Calculated properties

PET-OMat-S (machine-learned potential) predicts that CaScLi2Ga2 (space group P-3m1) (+4.5% biaxial (0001) strain at constant perpendicular cell length) has an elastic strain energy of 26.66 meV/atom and a direction-averaged in-plane stress σip (positive for tension) of 4.106 GPa.
PET-OMat-S (machine-learned potential) gives RbAu3Si (space group R3m) ((11-20) biaxial strain, ε = +1%) an elastic strain energy of 1.157 meV/atom and a direction-averaged in-plane stress σip (positive for tension) of 0.764 GPa.
PBEsol gives CsKBrI (space group R3m) (+2% [0001] uniaxial strain) an elastic strain energy of 0.558 meV/atom and an applied uniaxial stress (σ > 0 for tension) of 0.206 GPa.
PET-OMat-S (machine-learned potential) predicts that Rb2LiBi (space group Cmcm) (+1% biaxial strain in the (001) plane) has an elastic strain energy of 0.487 meV/atom and a direction-averaged in-plane stress σip (positive for tension) of 0.191 GPa.
PET-OMat-S (machine-learned potential) gives wurtzite Si0.5Ge0.5 (space group P63mc) ((0001) biaxial strain, ε = -2.4%) an elastic strain energy of 15.17 meV/atom and a direction-averaged in-plane stress σip (positive for tension) of -4.786 GPa.
SevenNet-0 (machine-learned potential) predicts that MgY3C (space group Pm-3m) (+1% uniaxial strain along [110]) has an elastic strain energy of 0.536 meV/atom and an applied uniaxial stress (σ > 0 for tension) of 0.693 GPa.
r2SCAN gives InAlPAs (space group R3m) (+1% biaxial (0001) strain at constant perpendicular cell length) an elastic strain energy of 2.600 meV/atom and a direction-averaged in-plane stress σip (positive for tension) of 1.706 GPa.
SevenNet-l3i5 (machine-learned potential) gives Ta2O5 (space group Cmmm) ((010) biaxial strain, ε = +1.6%) an elastic strain energy of 10.52 meV/atom and a direction-averaged in-plane stress σip (positive for tension) of 7.270 GPa.
MACE-MPA-0 (machine-learned potential) predicts that Si2CGe (space group Fmm2) (-0.8% [001] uniaxial strain) has an elastic strain energy of 0.231 meV/atom and an applied uniaxial stress (σ > 0 for tension) of -0.576 GPa.
PET-OMat-S (machine-learned potential) predicts that TaPd (space group P4/nmm) (+1.5% biaxial strain in the (001) plane) has an elastic strain energy of 6.342 meV/atom and a direction-averaged in-plane stress σip (positive for tension) of 4.137 GPa.
MS2 predicts that Ga3PAs2 (space group P3m1) (+0.5% uniaxial strain along [0001]) has an elastic strain energy of 0.251 meV/atom and an applied uniaxial stress (σ > 0 for tension) of 0.726 GPa.
r2SCAN gives ordered Sc0.25Al0.75N (space group Amm2) ((010) biaxial strain, ε = +1%) an elastic strain energy of 2.452 meV/atom and a direction-averaged in-plane stress σip (positive for tension) of 3.626 GPa.
PBEsol predicts that β-MoSi2 (space group P6222) (+1.8% shear strain between [1-100] and [0001]) has an elastic strain energy of 1.996 meV/atom and a shearing stress of 2.680 GPa.
r²SCAN+D3(BJ)+SOC predicts that Bi2OS2 (space group P4/nmm) (strained +2.25% in shear between [001] and [100]) has an elastic strain energy of 0.310 meV/atom and a shearing stress of 0.262 GPa.
MACE-MPA-0+D3(BJ) (machine-learned potential) gives InGaAsSb (space group Pmm2) (-1.5% [100] uniaxial strain) an elastic strain energy of 0.986 meV/atom and an applied uniaxial stress (σ > 0 for tension) of -0.749 GPa.
r²SCAN+D3(BJ) gives InSbSSe2 (space group P3m1) (strained +3% in shear between [11-20] and [1-100]) an elastic strain energy of 1.385 meV/atom and a shearing stress of 0.538 GPa.